At the HSE06-D3(BJ) level, the band of the antisymmetric N-H stretch of NH2 bonded to Hf (one mode per cell) at the reacting site after the step O-HfBr3* + NH3 → O-HfBr2(NH2)* + HBr (earlier: HfBr4 binds at O-H and loses Br as HBr) on OH-terminated α-cristobalite SiO₂(101) with 4.9 single Si-OH groups per nm² (simulation cell of 1.6 nm²) (remark: such values missed their lab check in r2SCAN+rVV10; the product may have lower forms) shows a wave number (harmonic) of 3616 1/cm.
At the RPBE at r²SCAN's lattice level, a silicon–nitrogen defect pair (Si_Al–N_O) in alpha-aluminum oxide (space group R3̄c) (charge -2, C1 symmetry, local vibrational mode: the only one, shared by the defect's N and Si) (remark: its lab check passed, but had no case like this) shows a wave number within the harmonic approximation of 985 1/cm.
According to RPBE at r²SCAN's lattice, N on O's site next to a vacancy of Sc in cubic Sc2O3 (space group Ia-3) (charge 0, C1 symmetry, local vibrational mode: the only one, mainly a stretch of O-N) (remark: its lab check passed, but had no case like this) has a wave number within the harmonic approximation of 1425 1/cm.
At the r2SCAN level, a silicon–cadmium defect pair (Si_Ga–Cd_Ga) in GaN (gallium nitride) (charge 0, C1 symmetry, local vibrational mode: the 7th highest of 10 found about its light atoms, mostly of atoms other than the defect's Si, in a phonon gap) (remark: its lab check passed, but had no case like this; the defect has a further local mode, which wasn't calculated) shows a wave number within the harmonic approximation of 499 1/cm and a mode wavenumber in the harmonic approximation (one N 1.73 Å from the defect's Si labelled as ¹⁵N rather than ¹⁴N) of 489 1/cm.
According to PBEsol at r²SCAN's lattice, a sulfur–nitrogen defect pair (S_O–N_O) in ZnO (zinc oxide) (charge +2, C1 symmetry, local vibrational mode: the highest of 4, shared by the defect's S and N) (remark: its lab check passed, but had no case like this) has a wave number within the harmonic approximation of 711 1/cm.
According to PBEsol, the band of the Ge-N stretch of N bonded to two C and Ge (mixed with the skeletal bend at N bonded to two C and Ge; the higher in wavenumber of 2 such; one mode per cell) at the reacting site after the step Ge-H* + Hf(NEtMe)4 → Ge-NEtMe* + HfH(NEtMe)3 on H-saturated Ge(100)-2×1 (two H per dimer, one on each Ge) (simulation cell of 1.3 nm²) (remark: the product may have lower forms) has a wave number (harmonic) of 594 1/cm.
At the r²SCAN+rVV10 level, the band of the scissor of NH2 bonded to Si (mixed with the scissor of NH2 bonded to Hf and Si; 3 modes per cell) at the reacting site after the step N-H* + HfCl4 → N-HfCl3* + HCl on NH₂/NH-terminated amorphous Si₃N₄ (4.3 NH₂/nm², 4.3 NH/nm²) (simulation cell of 1.2 nm²) (remark: such values missed their lab check in r2SCAN+rVV10; one small patch, and a learned potential made the glass; the product may have lower forms) shows an intensity-weighted mean harmonic frequency of 1535 1/cm and a harmonic band position after H → D exchange of 1151 1/cm.
At the r²SCAN+rVV10 level, the band of the skeletal bend at N bonded to two C and two Ir (mixed with the skeletal bend at Ir bonded to 9 Ir and N; the 3rd highest in wavenumber of 3 such; one mode per cell) at the reacting site before the step NMe2* + H* → HNMe2 (earlier: HNMe2 dissociates at a bond to H) on bare (111)-oriented Ir (simulation cell of 1.0 nm²) (remark: such values missed their lab check in r2SCAN+rVV10) shows a wave number (harmonic) of 336 1/cm and a harmonic band position after H → D exchange of 305 1/cm.
According to HSE06 at r²SCAN's lattice, beryllium incorporated on the silicon sublattice in 4H-silicon carbide (4H polytype, charge -2, C3v symmetry, local vibrational mode: the 2nd highest of 3, mostly of atoms other than the defect's Be, in a phonon gap) (remark: its lab check passed, but had no case like this) has a wave number within the harmonic approximation of 663 1/cm.
At the PBEsol level, the band of the skeletal bend at N bonded to two C and Si (mixed with the torsion of CH3 bonded to C; skeletal bend at CH2 bonded to C and N; the 3rd highest in wavenumber of 3 such; one mode per cell) at the reacting site before the step O-SiH2(NEt2)* + H2O → O-SiH2(OH)* + HNEt2 (earlier: SiH2(NEt2)2 binds at O-H and loses NEt2 as HNEt2) on amorphous InGaZnO4 with 6.9 OH per nm² (1.2 nm² cell) (remark: such values missed their lab check in r2SCAN+rVV10; one small patch, and a learned potential made the glass) shows a wave number (harmonic) of 293 1/cm.
At the r²SCAN+rVV10 level, the band of the skeletal bend at N bonded to two C and two Mo (mixed with the skeletal bend at Mo bonded to 10 Mo and N; one mode per cell) at the reacting site after the step SiH3(NiPr2) → SiH3* + NiPr2* on bare (110)-oriented Mo (simulation cell of 1.1 nm²) (remark: such values missed their lab check in r2SCAN+rVV10; the product may have lower forms) shows a wave number (harmonic) of 578 1/cm and a harmonic band position after H → D exchange of 534 1/cm.
According to r²SCAN+rVV10, the band of the C-C stretch of CH bonded to two C and Hf (mixed with the bend of CH bonded to two C and Hf; the higher in wavenumber of 2 such; 4 modes per cell) at the reacting site after the step O-H* + HfCp2Cl2 → O-Hf(C5H5)2Cl* + HCl on (1̄11) facet of monoclinic HfO₂ hydroxylated to 2.3 terminal and 2.3 bridging OH sites per nm² (simulation cell of 1.3 nm²) (remark: such values missed their lab check in r2SCAN+rVV10; the product may have lower forms) has an intensity-weighted mean harmonic frequency of 1394 1/cm and a harmonic band position after H → D exchange of 1361 1/cm.
According to PBEsol, a phosphorus–nitrogen defect pair (P_Se–N_Se) in 2H-tungsten diselenide (2H polytype, at the measured lattice, charge 0, C1 symmetry, local vibrational mode: the 3rd highest of 7) has a wave number within the harmonic approximation of 564 1/cm.
According to RPBE at r²SCAN's lattice, a nitrogen–boron defect pair (Nᵢ–B_Al) in AlN (aluminum nitride) (charge +1, Cs symmetry, local vibrational mode: the 2nd highest of 2, mostly of atoms other than the defect's N and B, in a phonon gap) (remark: its lab check passed, but had no case like this; the ground state's spin is unsure) has a wave number within the harmonic approximation of 589 1/cm.
According to r²SCAN+rVV10, the band of the symmetric Sn-H stretch of SnH3 bonded to Ge (one mode per cell) at the reacting site after the step SnH4(g) → SnH3* + H* (at neighbouring atoms of two dimers in one row (bare Ge and bare Ge)) on clean (2 × 1) Si(001) surface (simulation cell of 2.4 nm²) (remark: the product may have lower forms) has a wave number (harmonic) of 1903 1/cm, a Morse-estimated fundamental ν01 of 1838 1/cm and a harmonic band position after H → D exchange of 1349 1/cm.
At the rev-vdW-DF2 level, the band of the symmetric C-H stretch of CH3 bonded to three Ru (one mode per cell) at the reacting site after the step OMe* → O* + CH3* (earlier: OMe is adsorbed alone) on bare (0001)-oriented Ru (simulation cell of 1.0 nm²) (remark: such values missed their lab check in r2SCAN+rVV10; the product may have lower forms) shows a wave number (harmonic) of 2702 1/cm.
At the RPBE at r²SCAN's lattice level, Ga on As's site next to N on As's site in zinc-blende GaAs (space group F-43m) (charge 0, Cs symmetry, local vibrational mode: the 2nd highest of 3) (remark: the ground state's spin is unsure; another spin is lower in r2SCAN) shows an ω_harm (64-site cell, 1 k-point) of 444 1/cm.